With r2SCAN on r2SCAN+rVV10 geometries, we obtain for an F atom (bonded to Si of the surface; F-surface Si 1.65 Å) of reacted SF6 (split into F4S (with no bond to the surface) and 2 × F (on Si)) on (100) surface of Si0.5Ge0.5 with each dimer capped by OH at silicon and H at germanium, the groups alternating sides along the row (adsorbed at an areal density of 0.82/nm²) (remark: one random arrangement of the alloy; other products may be lower) a Bader charge of F (ground state) of -0.90 e, a Bader charge of F (with the core hole, counting its charge) of -0.12 e and an adsorbate's gain of Bader electrons with the core hole (which overstates the charge transfer) of 0.18.